{"formula": "elementary step C2H2* + O* → CHC* + OH* on Ru(10-11)", "xc": "r²SCAN+rVV10//rev-vdW-DF2", "remark": "the same calculation in rev-vdW-DF2 missed its lab check", "barrier height from the separately adsorbed reactants [eV]": 1.36}
{"formula": "fluorinated monoclinic HfO2(-111), with 18.3 F per nm²", "case": "surface Hf atom (bonded to 4 F and 4 O; 2.2 Å below the adsorbate-free surface's top heavy atom) beside reacted AlMe3 (split into CH3Al (on F) and C2H6 (with no bond to the surface)), coverage 0.76 per nm²", "xc": "PBEsol ΔSCF on r²SCAN+rVV10 geometries", "remark": "its lab check passed, but had no case like this; the surface is metastable, as it has a lower form; other products may be lower; less sure, as electrons probably drifted into a level that the hole pulls down; less sure for a transition metal in a compound", "Hf 4f7/2 BE shift from the substrate signal [eV]": 1.03}
{"formula": "GaF3(01-12) at its fivefold site", "case": "reaction Ga(PMe3)* + 3 F* → Ga vacancy + GaF3(PMe3)(g) at a top Ga atom (originally bonded to 5 F), 2.01 nm² cell", "xc": "r²SCAN+rVV10", "remark": "not checked against measurements", "desorption energy (E_des) of the etch product [eV]": 5.57}
{"formula": "amorphous In-Ga oxide (In:Ga = 1:1)", "case": "O atom (bonded to 2 In and 1 Ga; 2.84 Å from the defect) at an O vacancy holding two H (charge +2; as one H on metal and a hydroxyl; the missing O was bonded to 1 In and 2 Ga; nearest metals Ga at 1.8 Å, Ga at 1.9 Å, In at 2.4 Å, Ga at 3.4 Å and In at 3.8 Å)", "xc": "LAK on r²SCAN geometries", "remark": "such values missed their lab check; a learned potential made the glass; the sign means little, as η is near 1", "oxygen-17 quadrupolar coupling C_Q [MHz]": 4.19}